DFT results

PBEsol gives the band of the C-C stretch of CH bonded to two C and Pt (mixed with the bend of CH bonded to two C and Pt; C-C stretch of CH3 bonded to C; the 3rd highest in wavenumber of 3 such; one mode per cell) at the reacting site after the step Pt(MeCp)Me3 → Pt(MeCp)Me2* + Me* on Ru(0001), with a quarter layer of O in hcp hollows (2×2) (1.0 nm² supercell) (remark: not checked against measurements; the product may have lower forms) an I$_{IR}$ per cell (E ⊥ surface) of 0.3 km/mol.
r2SCAN+rVV10 gives the band of the O-H stretch of OH bonded to Sn (3 modes per cell) at the reacting site before the step Sn-O-H* + HfCl4 → Sn-O-HfCl3* + HCl (earlier: SnCl4 binds at O-H and loses Cl as HCl, then H2O replaces the grafted group's Cl with OH, releasing HCl (three times)) on α-cristobalite SiO2(101) with 4.9 single silanols per nm² (1.6 nm² cell) (remark: not checked against measurements) an I$_{IR}$ per cell (E ⊥ surface) of 57 km/mol.
PBEsol predicts that the band of the bend of NH bonded to two Si (the higher in wavenumber of 2 such; one mode per cell) at the reacting site before the step N-H* + N-Hf(NH2)3* → (N)2Hf(NH2)2* + NH3 (earlier: HfCl4 binds at N-H and loses Cl as HCl, then NH3 replaces the grafted group's Cl with NH2, releasing HCl (three times)) on β-Si$_{3}$N$_{4}$(0001) surface terminated with 6.0 NH$_{2}$ and 6.0 NH per nm² (1.5 nm² supercell) (remark: not checked against measurements) has an I$_{IR}$ per cell (E ⊥ surface) of 0.1 km/mol.
PBEsol gives the band of the rock of GeH3 bonded to Si (mixed with the motion of the slab's own bonds; 2 modes per cell) at the reacting site after the step Ge2H6(g) → GeH3* + GeH3* (at two bonded surface atoms (bare Si and bare Ge)) on otherwise H-covered Si(110) (1.3 nm² cell) (remark: not checked against measurements; the product may have lower forms; rough, from few k-points) an in-plane infrared intensity I$_{x}$ + I$_{y}$ per cell of 2.7 km/mol.
PBEsol gives the band of the torsion of CH3 bonded to N (the 3rd highest in wavenumber of 3 such; one mode per cell) at the reacting site after the step SiMe2(NMe2)2 → SiMe2(NMe2)* + NMe2* on bare monoclinic HfO2(-111) (1.3 nm² cell) (remark: not checked against measurements; the product may have lower forms; less sure, as it couples to atoms that were held; rough, from few k-points) an in-plane infrared intensity I$_{x}$ + I$_{y}$ per cell of 9.4 km/mol.